Relaxed structures from a DFT study of interstitial Ag at the Lomer edge dislocation in Ge (Fd-3m)

They can include metastable forms and reference structures, such as a clean host or a free molecule. Learned potentials proposed many of the starting structures, and made any amorphous part.

The defect in the dipole's cell (AgGe560, charge +3), relaxed in r2SCAN:
561
Lattice="19.962 -20.1924 -2.0262 19.9653 20.1924 1.9898 0 0 16.0607" pbc="T T T"
Ge 30.609 -4.773 -0.085
Ge 20.063 -18.029 -0.021
Ge 22.165 -16.586 -0.024
Ge 18.193 -16.532 -0.025
Ge 20.501 -12.266 -0.023
Ge 24.506 -12.268 -0.027
Ge 16.599 -12.205 -0.019
Ge 12.663 -12.079 -0.018
Ge 10.646 -10.762 -0.013
Ge 14.672 -10.762 -0.019
Ge 18.572 -10.788 -0.021
Ge 22.507 -10.814 -0.027
Ge 26.572 -10.843 -0.028
Ge 8.639 -6.777 -0.009
Ge 12.637 -6.776 -0.016
Ge 16.519 -6.61 -0.02
Ge 20.393 -6.487 -0.026
Ge 24.421 -6.45 -0.03
Ge 28.55 -6.304 -0.027
Ge 32.668 -6.306 -0.028
Ge 10.639 -5.483 -0.011
Ge 6.771 -5.273 -0.008
Ge 14.509 -5.27 -0.014
Ge 18.356 -5.052 -0.023
Ge 22.333 -5.027 -0.028
Ge 26.391 -4.954 -0.036
Ge 34.826 -4.957 -0.04
Ge 9.391 -1.319 -0.011
Ge 11.883 -1.32 -0.008
Ge 5.639 -0.826 -0.004
Ge 15.635 -0.824 -0.019
Ge 1.615 -0.745 -0.002
Ge 19.669 -0.744 -0.023
Ge 23.71 -0.685 -0.029
Ge 37.512 -0.686 -0.039
Ge 27.798 -0.532 -0.042
Ge 33.431 -0.53 -0.049
Ge 28.834 2.629 1.948
Ge 19.71 -19.435 1.988
Ge 22.344 -15.154 1.985
Ge 18.371 -15.122 1.987
Ge 20.407 -13.69 1.984
Ge 24.431 -13.734 1.981
Ge 16.53 -13.575 1.99
Ge 10.64 -9.426 1.994
Ge 14.667 -9.422 1.988
Ge 18.569 -9.395 1.986
Ge 22.504 -9.364 1.981
Ge 26.57 -9.339 1.98
Ge 30.607 -9.334 1.979
Ge 8.625 -8.108 2
Ge 12.661 -8.106 1.993
Ge 16.597 -7.978 1.989
Ge 20.495 -7.913 1.983
Ge 24.503 -7.913 1.98
Ge 28.584 -7.825 1.98
Ge 10.637 -4.182 1.996
Ge 6.864 -3.912 2
Ge 14.409 -3.911 1.992
Ge 18.156 -3.638 1.983
Ge 22.134 -3.597 1.98
Ge 26.211 -3.517 1.985
Ge 35.01 -3.523 1.983
Ge 30.604 -3.324 1.987
Ge 8.864 -2.607 1.996
Ge 12.41 -2.607 2
Ge 5.192 -2.221 2.004
Ge 16.086 -2.218 1.991
Ge 20.035 -2.148 1.987
Ge 24.042 -2.098 1.984
Ge 37.177 -2.1 1.972
Ge 28.128 -1.939 1.98
Ge 33.101 -1.933 1.975
Ge 8.276 1.969 2
Ge 13.002 1.968 1.994
Ge 4.115 2.113 2.004
Ge 17.167 2.11 1.99
Ge 21.189 2.16 1.985
Ge 25.136 2.24 1.974
Ge 36.091 2.245 1.963
Ge 32.395 2.63 1.951
Ge 10.638 3.242 1.997
Ge 6.308 3.498 2
Ge 14.972 3.494 1.996
Ge 19.085 3.601 1.993
Ge 23.068 3.653 1.987
Ge 26.825 3.921 1.976
Ge 34.405 3.923 1.97
Ge 30.614 4.193 1.97
Ge 8.621 7.83 1.998
Ge 12.667 7.828 1.996
Ge 16.744 7.92 1.995
Ge 20.751 7.919 1.99
Ge 24.654 7.982 1.983
Ge 28.591 8.111 1.977
Ge 10.643 9.339 1.996
Ge 14.677 9.346 1.995
Ge 18.743 9.371 1.994
Ge 22.681 9.398 1.987
Ge 26.584 9.427 1.984
Ge 24.727 13.578 1.985
Ge 16.834 13.737 1.992
Ge 20.857 13.698 1.99
Ge 22.893 15.134 1.988
Ge 18.92 15.161 1.989
Ag 30.63 -0.861 2.877
Ge 20.063 -18.03 3.998
Ge 22.164 -16.586 3.992
Ge 18.194 -16.531 3.999
Ge 20.501 -12.266 3.993
Ge 24.506 -12.268 3.989
Ge 16.599 -12.204 3.997
Ge 12.662 -12.079 3.998
Ge 10.646 -10.762 4.003
Ge 14.671 -10.762 3.996
Ge 18.572 -10.788 3.994
Ge 22.507 -10.815 3.989
Ge 26.572 -10.843 3.988
Ge 8.639 -6.777 4.007
Ge 12.637 -6.776 4
Ge 16.518 -6.609 3.996
Ge 20.393 -6.487 3.99
Ge 24.42 -6.452 3.991
Ge 28.548 -6.316 3.993
Ge 32.669 -6.317 3.991
Ge 10.639 -5.483 4.005
Ge 6.772 -5.272 4.008
Ge 14.508 -5.27 4.002
Ge 18.356 -5.052 3.993
Ge 22.333 -5.027 3.991
Ge 26.392 -4.959 4
Ge 34.826 -4.963 3.997
Ge 30.608 -4.8 4.021
Ge 9.391 -1.32 4.004
Ge 11.882 -1.32 4.007
Ge 5.643 -0.825 4.012
Ge 15.632 -0.824 3.997
Ge 1.624 -0.745 4.014
Ge 19.66 -0.744 3.994
Ge 23.688 -0.688 3.993
Ge 37.535 -0.689 3.983
Ge 27.729 -0.522 4.004
Ge 33.504 -0.518 4.001
Ge 7.866 0.553 4.008
Ge 13.409 0.552 4.002
Ge 3.772 0.696 4.012
Ge 17.511 0.694 3.999
Ge 21.545 0.755 3.996
Ge 25.533 0.863 3.997
Ge 35.7 0.868 3.985
Ge 29.319 1.341 3.961
Ge 31.915 1.346 3.967
Ge 10.641 4.777 4.005
Ge 6.44 4.959 4.008
Ge 14.844 4.956 4.003
Ge 18.904 5.033 4
Ge 22.883 5.064 3.995
Ge 26.742 5.275 3.985
Ge 34.482 5.278 3.981
Ge 30.613 5.49 3.979
Ge 8.593 6.312 4.006
Ge 12.689 6.31 4.004
Ge 16.815 6.453 4.003
Ge 20.846 6.494 4
Ge 24.728 6.613 3.993
Ge 28.613 6.781 3.987
Ge 32.615 6.783 3.981
Ge 14.683 10.849 4.003
Ge 18.748 10.821 4.001
Ge 22.682 10.791 3.995
Ge 26.581 10.767 3.991
Ge 24.653 12.209 3.993
Ge 16.75 12.274 4.002
Ge 20.756 12.273 3.998
Ge 12.669 12.366 4.005
Ge 23.088 16.549 3.997
Ge 19.118 16.591 3.999
Ge 21.216 18.042 3.996
Ge 19.694 -19.438 6.004
Ge 22.344 -15.154 6.001
Ge 18.372 -15.12 6.007
Ge 20.407 -13.689 6.001
Ge 24.431 -13.734 5.997
Ge 16.526 -13.578 6.001
Ge 10.64 -9.426 6.01
Ge 14.666 -9.423 6.003
Ge 18.568 -9.395 6.002
Ge 22.503 -9.365 5.998
Ge 26.569 -9.342 5.998
Ge 30.607 -9.333 5.996
Ge 8.625 -8.108 6.015
Ge 12.66 -8.106 6.009
Ge 16.597 -7.979 6.004
Ge 20.495 -7.913 5.999
Ge 24.501 -7.916 5.999
Ge 28.58 -7.827 6.002
Ge 10.637 -4.181 6.012
Ge 6.863 -3.912 6.015
Ge 14.411 -3.91 6.008
Ge 18.159 -3.637 5.998
Ge 22.143 -3.594 5.997
Ge 26.254 -3.485 5.997
Ge 34.969 -3.489 5.994
Ge 30.613 -3.212 5.985
Ge 8.864 -2.607 6.011
Ge 12.411 -2.607 6.015
Ge 5.191 -2.221 6.019
Ge 16.087 -2.218 6.006
Ge 20.04 -2.148 6.002
Ge 24.057 -2.101 6.001
Ge 37.163 -2.103 5.989
Ge 28.219 -1.953 5.993
Ge 33.006 -1.953 5.988
Ge 8.276 1.969 6.016
Ge 13.002 1.968 6.01
Ge 4.115 2.113 6.02
Ge 17.167 2.11 6.006
Ge 21.189 2.16 6.004
Ge 25.131 2.238 6.011
Ge 36.096 2.243 6.002
Ge 28.85 2.607 6.017
Ge 32.379 2.61 6.025
Ge 10.637 3.242 6.013
Ge 6.308 3.498 6.016
Ge 14.972 3.494 6.011
Ge 19.086 3.601 6.01
Ge 23.067 3.655 6.01
Ge 26.834 3.903 5.986
Ge 34.395 3.906 5.982
Ge 30.614 4.187 5.985
Ge 8.621 7.83 6.014
Ge 12.667 7.828 6.012
Ge 16.744 7.92 6.01
Ge 20.751 7.919 6.007
Ge 24.654 7.983 5.999
Ge 28.592 8.111 5.994
Ge 10.643 9.338 6.014
Ge 14.677 9.346 6.011
Ge 18.743 9.371 6.01
Ge 22.68 9.399 6.003
Ge 26.585 9.427 6
Ge 24.727 13.578 6.001
Ge 16.836 13.735 6.013
Ge 20.858 13.698 6.007
Ge 22.893 15.134 6.004
Ge 18.921 15.161 6.007
Ge 20.058 -18.031 8.012
Ge 22.161 -16.588 8.007
Ge 18.182 -16.541 8.009
Ge 20.501 -12.265 8.009
Ge 24.505 -12.268 8.005
Ge 16.596 -12.208 8.01
Ge 12.661 -12.083 8.013
Ge 10.646 -10.764 8.017
Ge 14.67 -10.764 8.011
Ge 18.569 -10.79 8.009
Ge 22.506 -10.815 8.006
Ge 26.571 -10.844 8.005
Ge 8.638 -6.777 8.022
Ge 12.637 -6.775 8.015
Ge 16.519 -6.609 8.01
Ge 20.395 -6.486 8.005
Ge 24.426 -6.445 8.003
Ge 28.558 -6.296 8
Ge 32.662 -6.298 7.998
Ge 10.639 -5.482 8.02
Ge 6.771 -5.272 8.023
Ge 14.509 -5.269 8.017
Ge 18.357 -5.052 8.008
Ge 22.336 -5.026 8.005
Ge 34.821 -4.952 8
Ge 26.398 -4.949 8.004
Ge 30.61 -4.76 7.998
Ge 9.391 -1.319 8.019
Ge 11.882 -1.32 8.022
Ge 5.638 -0.825 8.027
Ge 15.636 -0.824 8.012
Ge 1.613 -0.745 8.03
Ge 19.671 -0.743 8.009
Ge 23.714 -0.685 8.008
Ge 37.507 -0.687 7.997
Ge 27.817 -0.547 8.006
Ge 33.411 -0.547 8.001
Ge 7.864 0.553 8.024
Ge 13.412 0.552 8.018
Ge 3.765 0.695 8.027
Ge 17.517 0.693 8.015
Ge 21.561 0.753 8.012
Ge 25.593 0.832 8.009
Ge 35.636 0.834 7.998
Ge 29.368 1.305 8.014
Ge 31.86 1.305 8.019
Ge 10.641 4.777 8.021
Ge 6.439 4.96 8.024
Ge 14.844 4.956 8.018
Ge 18.905 5.034 8.016
Ge 22.882 5.065 8.015
Ge 26.745 5.267 7.996
Ge 34.478 5.271 7.993
Ge 30.613 5.484 8.001
Ge 8.593 6.312 8.022
Ge 12.689 6.31 8.02
Ge 16.815 6.453 8.019
Ge 20.845 6.495 8.017
Ge 24.732 6.609 8.004
Ge 28.612 6.777 8
Ge 32.614 6.778 7.994
Ge 14.684 10.847 8.021
Ge 18.749 10.82 8.018
Ge 22.682 10.791 8.01
Ge 26.581 10.766 8.006
Ge 24.654 12.209 8.008
Ge 16.751 12.271 8.02
Ge 20.756 12.273 8.014
Ge 12.672 12.364 8.026
Ge 23.085 16.55 8.013
Ge 19.11 16.594 8.016
Ge 21.211 18.041 8.011
Ge 19.691 -19.439 10.018
Ge 22.343 -15.155 10.015
Ge 18.368 -15.124 10.016
Ge 20.405 -13.692 10.014
Ge 24.43 -13.735 10.012
Ge 16.528 -13.576 10.019
Ge 10.64 -9.426 10.023
Ge 14.667 -9.422 10.017
Ge 18.569 -9.395 10.016
Ge 22.506 -9.362 10.011
Ge 26.573 -9.335 10.01
Ge 30.608 -9.328 10.009
Ge 8.625 -8.108 10.03
Ge 12.66 -8.106 10.023
Ge 16.597 -7.978 10.019
Ge 20.495 -7.913 10.013
Ge 24.504 -7.911 10.011
Ge 28.585 -7.816 10.009
Ge 10.637 -4.181 10.027
Ge 6.862 -3.911 10.03
Ge 14.411 -3.91 10.023
Ge 18.161 -3.636 10.013
Ge 22.149 -3.592 10.011
Ge 26.265 -3.486 10.01
Ge 34.958 -3.49 10.007
Ge 30.613 -3.225 10.005
Ge 8.864 -2.607 10.027
Ge 12.411 -2.607 10.03
Ge 5.189 -2.221 10.034
Ge 16.089 -2.218 10.021
Ge 20.044 -2.149 10.017
Ge 24.067 -2.103 10.014
Ge 37.153 -2.105 10.003
Ge 28.236 -1.964 10.011
Ge 32.988 -1.964 10.006
Ge 8.275 1.968 10.031
Ge 13.003 1.967 10.025
Ge 4.112 2.112 10.035
Ge 17.17 2.11 10.021
Ge 21.194 2.158 10.017
Ge 25.15 2.228 10.014
Ge 36.076 2.231 10.004
Ge 28.837 2.611 10.009
Ge 32.39 2.612 10.014
Ge 10.637 3.241 10.028
Ge 6.306 3.497 10.031
Ge 14.974 3.493 10.026
Ge 19.089 3.599 10.024
Ge 23.078 3.645 10.021
Ge 26.834 3.912 10.008
Ge 34.394 3.913 10.003
Ge 30.614 4.181 10.007
Ge 8.621 7.83 10.03
Ge 12.667 7.829 10.028
Ge 16.745 7.919 10.026
Ge 20.751 7.92 10.023
Ge 24.657 7.979 10.012
Ge 28.592 8.108 10.008
Ge 10.643 9.339 10.03
Ge 14.678 9.345 10.028
Ge 18.744 9.371 10.026
Ge 22.683 9.396 10.017
Ge 26.586 9.425 10.014
Ge 24.726 13.579 10.015
Ge 16.83 13.742 10.025
Ge 20.856 13.7 10.021
Ge 22.892 15.134 10.019
Ge 18.918 15.162 10.022
Ge 20.058 -18.031 12.025
Ge 22.161 -16.588 12.022
Ge 18.186 -16.538 12.022
Ge 20.501 -12.265 12.021
Ge 24.507 -12.266 12.019
Ge 16.6 -12.203 12.024
Ge 12.663 -12.079 12.026
Ge 10.646 -10.762 12.032
Ge 14.672 -10.761 12.025
Ge 18.572 -10.787 12.023
Ge 22.507 -10.814 12.018
Ge 26.573 -10.841 12.017
Ge 8.639 -6.777 12.037
Ge 12.637 -6.776 12.029
Ge 16.519 -6.609 12.025
Ge 20.395 -6.486 12.019
Ge 24.427 -6.445 12.018
Ge 28.558 -6.297 12.017
Ge 32.662 -6.299 12.015
Ge 10.639 -5.483 12.035
Ge 6.771 -5.272 12.037
Ge 14.509 -5.27 12.031
Ge 18.358 -5.052 12.023
Ge 22.336 -5.026 12.019
Ge 34.82 -4.952 12.014
Ge 26.398 -4.949 12.017
Ge 30.61 -4.766 12.011
Ge 9.391 -1.319 12.034
Ge 11.883 -1.32 12.037
Ge 5.637 -0.825 12.042
Ge 15.637 -0.824 12.027
Ge 1.611 -0.745 12.044
Ge 19.673 -0.743 12.023
Ge 23.719 -0.685 12.019
Ge 37.503 -0.686 12.008
Ge 27.824 -0.542 12.013
Ge 33.403 -0.542 12.008
Ge 7.863 0.552 12.039
Ge 13.412 0.552 12.033
Ge 3.764 0.695 12.042
Ge 17.518 0.693 12.029
Ge 21.564 0.752 12.026
Ge 25.598 0.832 12.021
Ge 35.63 0.834 12.009
Ge 29.368 1.317 12.012
Ge 31.861 1.317 12.015
Ge 10.641 4.777 12.036
Ge 6.439 4.959 12.038
Ge 14.845 4.956 12.033
Ge 18.906 5.033 12.03
Ge 22.886 5.062 12.024
Ge 26.742 5.272 12.015
Ge 34.481 5.275 12.011
Ge 30.613 5.484 12.013
Ge 8.593 6.312 12.037
Ge 12.689 6.31 12.034
Ge 16.816 6.452 12.034
Ge 20.848 6.493 12.03
Ge 24.73 6.612 12.023
Ge 28.613 6.777 12.017
Ge 32.613 6.779 12.011
Ge 18.747 10.824 12.032
Ge 22.682 10.791 12.024
Ge 26.581 10.767 12.02
Ge 14.681 10.854 12.033
Ge 24.653 12.209 12.023
Ge 16.748 12.277 12.032
Ge 20.756 12.273 12.027
Ge 12.668 12.374 12.033
Ge 19.105 16.595 12.03
Ge 23.082 16.55 12.027
Ge 21.207 18.04 12.026
Ge 19.697 -19.437 14.033
Ge 22.345 -15.153 14.029
Ge 18.372 -15.12 14.028
Ge 20.408 -13.69 14.028
Ge 24.432 -13.733 14.026
Ge 16.532 -13.572 14.032
Ge 10.641 -9.426 14.039
Ge 14.667 -9.422 14.033
Ge 18.569 -9.395 14.032
Ge 22.504 -9.364 14.026
Ge 26.571 -9.338 14.026
Ge 30.608 -9.33 14.024
Ge 8.625 -8.108 14.045
Ge 12.661 -8.106 14.038
Ge 16.597 -7.979 14.034
Ge 20.495 -7.913 14.028
Ge 24.502 -7.914 14.023
Ge 28.584 -7.82 14.021
Ge 10.637 -4.181 14.042
Ge 6.863 -3.912 14.045
Ge 14.411 -3.91 14.038
Ge 18.16 -3.637 14.028
Ge 22.147 -3.593 14.025
Ge 26.261 -3.485 14.022
Ge 34.961 -3.488 14.019
Ge 30.613 -3.204 14.003
Ge 8.864 -2.607 14.042
Ge 12.411 -2.607 14.045
Ge 5.189 -2.221 14.049
Ge 16.089 -2.218 14.036
Ge 20.043 -2.149 14.032
Ge 24.064 -2.102 14.027
Ge 37.157 -2.104 14.015
Ge 28.228 -1.957 14.021
Ge 32.996 -1.957 14.016
Ge 8.275 1.968 14.046
Ge 13.003 1.967 14.04
Ge 4.113 2.112 14.05
Ge 17.17 2.11 14.036
Ge 21.193 2.158 14.031
Ge 25.145 2.232 14.021
Ge 36.081 2.236 14.01
Ge 28.84 2.608 14.015
Ge 32.388 2.609 14.019
Ge 10.637 3.241 14.043
Ge 6.307 3.497 14.045
Ge 14.973 3.493 14.041
Ge 19.089 3.599 14.039
Ge 23.074 3.648 14.034
Ge 26.835 3.91 14.025
Ge 34.393 3.912 14.019
Ge 30.614 4.181 14.023
Ge 8.621 7.832 14.043
Ge 12.666 7.83 14.041
Ge 16.743 7.921 14.04
Ge 20.751 7.92 14.035
Ge 24.653 7.984 14.027
Ge 28.591 8.112 14.021
Ge 10.643 9.341 14.042
Ge 14.676 9.348 14.04
Ge 18.743 9.371 14.038
Ge 22.68 9.399 14.032
Ge 26.584 9.427 14.029
Ge 24.726 13.579 14.03
Ge 16.829 13.742 14.04
Ge 20.856 13.699 14.036
Ge 22.892 15.134 14.034
Ge 18.918 15.161 14.036
Ge 13.411 0.552 16.048
Ge 17.516 0.694 16.044
Ge 21.558 0.754 16.041
Ge 25.58 0.842 16.031
Ge 35.65 0.845 16.018
Ge 29.364 1.312 16.026
Ge 31.865 1.312 16.029
Ge 14.844 4.956 16.048
Ge 18.904 5.034 16.044
Ge 22.882 5.065 16.037
Ge 26.739 5.278 16.026
Ge 34.485 5.281 16.021
Ge 30.613 5.493 16.022
Ge 12.689 6.31 16.049
Ge 16.815 6.453 16.048
Ge 20.845 6.495 16.044
Ge 24.727 6.615 16.036
Ge 28.611 6.782 16.03
Ge 32.616 6.783 16.024
Ge 18.749 10.821 16.046
Ge 22.682 10.791 16.04
Ge 26.581 10.766 16.036
Ge 14.682 10.851 16.049
Ge 24.654 12.209 16.038
Ge 16.75 12.273 16.045
Ge 20.756 12.273 16.043
Ge 12.669 12.371 16.046
Ge 23.083 16.55 16.042
Ge 19.107 16.594 16.044
Ge 21.208 18.041 16.041
Ge 7.864 0.553 16.054
Ge 3.767 0.695 16.057
Ge 10.641 4.777 16.05
Ge 6.44 4.96 16.053
Ge 8.593 6.312 16.051
